PET-OMat-S (machine-learned potential) predicts that Pb4CdSTe4 in R-3m has a Hill shear modulus of 13.49 GPa, an E_Hill of 36.42 GPa, a C11 of 56.73 GPa, a C12 of 34.59 GPa, a C13 of 30.63 GPa and a C33 of 59.74 GPa. PBEsol gives Rb2SeBr4 in I4/mmm a Hill shear modulus of 6.00 GPa, an E_Hill of 15.02 GPa, a C11 of 19.44 GPa, a C12 of 5.30 GPa and a C13 of 6.06 GPa. PBEsol gives Rb2HCl in P4/mmm a Hill shear modulus of 8.49 GPa, an E_Hill of 21.42 GPa, a maximum phonon frequency at Γ (simulation cell) of 415.0 1/cm, a mixing enthalpy with respect to Fm-3m RbCl and Fm-3m RbH of 26.61 meV/atom, a VRH Poisson's ratio of 0.262 and a speed of sound (longitudinal, polycrystalline) of 3.134 km s⁻¹. PET-OMat-S (machine-learned potential) gives LiAgGa2S4 in I-42m a Hill shear modulus of 23.55 GPa, an E_Hill of 61.44 GPa, a C11 of 72.69 GPa, a C12 of 49.31 GPa, a C13 of 38.15 GPa and a C33 of 74.76 GPa. PET-OMAD-S (machine-learned potential) gives Zn4SSe2Te in Pmm2 a Hill shear modulus of 27.71 GPa, an E_Hill of 72.26 GPa, a VRH Poisson's ratio of 0.304, a speed of sound (longitudinal, polycrystalline) of 4.325 km s⁻¹, a vt (polycrystal) of 2.296 km s⁻¹ and a Debye temperature derived from elastic moduli of 269.1 K. PET-OMAD-S (machine-learned potential) gives RbTlO2 in R3m a Hill shear modulus of 25.59 GPa, an E_Hill of 69.00 GPa, a C11 of 124.4 GPa, a C12 of 68.67 GPa, a C13 of 36.56 GPa and a C33 of 149.4 GPa. PET-OMAD-S (machine-learned potential) gives SiC3 in P31m a Hill shear modulus of 245.4 GPa, an E_Hill of 571.8 GPa, a maximum phonon frequency at Γ (simulation cell) of 1094 1/cm, a ΔH_mix from the P63/mmc end members Si and C of 264.3 meV/atom, a VRH Poisson's ratio of 0.165 and a hardness (Vickers, empirical estimate) of 37.05 GPa. MACE-MPA-0 (machine-learned potential) gives CuFeI4 in I-4 (remark: not the ground state) a Hill shear modulus of 4.54 GPa, an E_Hill of 10.40 GPa, a C11 of 8.43 GPa, a C12 of 0.52 GPa, a C13 of 4.16 GPa and a C33 of 13.36 GPa. PET-OMAD-S (machine-learned potential) gives V2MoP3 in R32 a Hill shear modulus of 128.2 GPa, an E_Hill of 314.6 GPa, a maximum phonon frequency at Γ (simulation cell) of 424.9 1/cm, a mixing enthalpy with respect to P-6m2 MoP and P-6m2 VP of -17.38 meV/atom, a VRH Poisson's ratio of 0.227 and a speed of sound (longitudinal, polycrystalline) of 7.748 km s⁻¹. LDA gives ScInN2 in P4/nmm a Hill shear modulus of 130.2 GPa, an E_Hill of 323.9 GPa, a C11 of 400.9 GPa, a C12 of 92.46 GPa and a C13 of 140.0 GPa. SevenNet-0 (machine-learned potential) gives Na2HOBr in P21/m a Hill shear modulus of 9.32 GPa, an E_Hill of 24.47 GPa, a VRH Poisson's ratio of 0.312, a speed of sound (longitudinal, polycrystalline) of 3.543 km s⁻¹, a vt (polycrystal) of 1.851 km s⁻¹ and a Debye temperature derived from elastic moduli of 237.8 K. PET-MAD-S 1.6 (machine-learned potential) predicts that Al2ScPd2 in C2/m has a Hill shear modulus of 50.41 GPa, an E_Hill of 129.6 GPa, a VRH Poisson's ratio of 0.285, a speed of sound (longitudinal, polycrystalline) of 5.216 km s⁻¹, a vt (polycrystal) of 2.859 km s⁻¹ and a Debye temperature derived from elastic moduli of 370.6 K. PET-OMat-S (machine-learned potential) predicts that Zr2Co2Cu in Immm has a Hill shear modulus of 36.70 GPa, an E_Hill of 101.5 GPa, a VRH Poisson's ratio of 0.383, a speed of sound (longitudinal, polycrystalline) of 4.966 km s⁻¹, a vt (polycrystal) of 2.165 km s⁻¹ and a Debye temperature derived from elastic moduli of 292.4 K. PET-MAD-S 1.6 (machine-learned potential) predicts that MgHg2Te3 in I-4m2 has a Hill shear modulus of 10.15 GPa, an E_Hill of 27.96 GPa, a C11 of 55.76 GPa, a C12 of 22.89 GPa, a C13 of 34.89 GPa and a C33 of 45.01 GPa. SevenNet-0 (machine-learned potential) predicts that BaZn2Sn3 in P6/mmm has a Hill shear modulus of 7.92 GPa, an E_Hill of 22.27 GPa, a C11 of 51.97 GPa, a C12 of 35.88 GPa, a C13 of 28.97 GPa and a C33 of 63.12 GPa. PBEsol gives CsNaAuBi in Ama2 a Hill shear modulus of 6.03 GPa, an E_Hill of 15.64 GPa, a VRH Poisson's ratio of 0.297, a speed of sound (longitudinal, polycrystalline) of 1.821 km s⁻¹ and a vt (polycrystal) of 0.979 km s⁻¹. PBEsol+SOC predicts that RbVN2 in Fd-3m has a Hill shear modulus of 37.03 GPa, an E_Hill of 99.97 GPa, a C11 of 141.1 GPa, a C12 of 95.88 GPa, a C44 of 51.54 GPa and a VRH Poisson's ratio of 0.350. SevenNet-l3i5 (machine-learned potential) gives Sc2ZnIn in P4/mmm a Hill shear modulus of 17.38 GPa, an E_Hill of 47.71 GPa, a C11 of 86.74 GPa, a C12 of 52.94 GPa, a C13 of 58.14 GPa and a C33 of 62.39 GPa. PET-OMAD-S (machine-learned potential) gives Ba2ZrSnN4 in I-4 a Hill shear modulus of 21.74 GPa, an E_Hill of 59.52 GPa, a C11 of 171.3 GPa, a C12 of 63.96 GPa, a C13 of 72.08 GPa and a C33 of 62.57 GPa. PET-OMAD-S+D3(BJ) (machine-learned potential) gives InGa3Sb4Se4 in Cm a Hill shear modulus of 14.10 GPa, an E_Hill of 36.18 GPa, a maximum phonon frequency at Γ (simulation cell) of 259.5 1/cm, a mixing enthalpy with respect to Pm InSbSe and Pm GaSbSe of 6.630 meV/atom and a VRH Poisson's ratio of 0.283. PET-MAD-S 1.6 (machine-learned potential) predicts that LuMoN3 in Ama2 has a Hill shear modulus of 63.78 GPa, an E_Hill of 165.0 GPa, a VRH Poisson's ratio of 0.294, a speed of sound (longitudinal, polycrystalline) of 5.439 km s⁻¹, a vt (polycrystal) of 2.939 km s⁻¹ and a Debye temperature derived from elastic moduli of 404.5 K. EAM (force field) gives CoNiCu2 in I-4m2 a Hill shear modulus of 68.02 GPa, an E_Hill of 176.6 GPa, a C11 of 194.3 GPa, a C12 of 119.8 GPa, a C13 of 121.7 GPa and a C33 of 196.2 GPa. PET-OMAD-S+D3(BJ) (machine-learned potential) predicts that Zn2GeSiP4 in I-4 has a Hill shear modulus of 50.59 GPa, an E_Hill of 128.1 GPa, a C11 of 137.0 GPa, a C12 of 69.01 GPa, a C13 of 68.75 GPa and a C33 of 134.1 GPa. r²SCAN predicts that CaAuAs in P63mc (remark: doubtful) has a Hill shear modulus of 32.26 GPa, an E_Hill of 83.75 GPa, a C11 of 158.4 GPa, a C12 of 89.19 GPa, a C13 of 25.78 GPa and a C33 of 83.98 GPa. PET-OMAD-S (machine-learned potential) predicts that BaPdP in P63/mmc has a Hill shear modulus of 26.56 GPa, an E_Hill of 71.00 GPa, a C11 of 117.6 GPa, a C12 of 78.79 GPa, a C13 of 40.39 GPa and a C33 of 107.5 GPa. PET-OMat-S (machine-learned potential) gives Mg6PtGa2 in P-62m a Hill shear modulus of 29.05 GPa, an E_Hill of 73.82 GPa, a C11 of 108.6 GPa, a C12 of 39.97 GPa, a C13 of 32.28 GPa and a C33 of 70.05 GPa. PET-OMat-S (machine-learned potential) gives CuAgSb in P4/nmm a Hill shear modulus of 23.29 GPa, an E_Hill of 63.90 GPa, a C11 of 100.2 GPa, a C12 of 68.63 GPa, a C13 of 70.66 GPa and a C33 of 135.4 GPa. PET-OMAD-S (machine-learned potential) predicts that WRuSi2 in P-6m2 has a Hill shear modulus of 92.63 GPa, an E_Hill of 244.0 GPa, a C11 of 266.4 GPa, a C12 of 165.6 GPa, a C13 of 199.3 GPa and a C33 of 402.7 GPa. SG4 gives AgAlCl4 in I-4 a Hill shear modulus of 2.21 GPa, an E_Hill of 5.35 GPa, a C11 of 5.59 GPa, a C12 of 0.05 GPa and a C13 of 3.04 GPa. PBEsol predicts that Na2PdO3 in C2/m has a Hill shear modulus of 57.35 GPa, an E_Hill of 144.6 GPa, a VRH Poisson's ratio of 0.261, a speed of sound (longitudinal, polycrystalline) of 5.942 km s⁻¹ and a vt (polycrystal) of 3.379 km s⁻¹. PET-OMAD-S (machine-learned potential) predicts that Hf2S in P-3m1 has a Hill shear modulus of 59.30 GPa, an E_Hill of 154.1 GPa, a C11 of 203.8 GPa, a C12 of 67.00 GPa, a C13 of 104.7 GPa and a C33 of 195.9 GPa. PBEsol predicts that Cu2InAlO4 in C2/m has a Hill shear modulus of 54.09 GPa, an E_Hill of 145.2 GPa, a VRH Poisson's ratio of 0.343, a speed of sound (longitudinal, polycrystalline) of 6.210 km s⁻¹ and a vt (polycrystal) of 3.039 km s⁻¹.